Calculated properties

crystal, space group, functional, result
AcSCl, R-3m, DFT-HSE06, calculated minimum direct band gap 4.35 eV
TmNi2Sn, P63/mmc, DFT-r2SCAN, calculated density 9.99 g/cm3; E_compound − E_competing phases 35 meV per atom; Fermi-level density of states 0.62 per eV per atom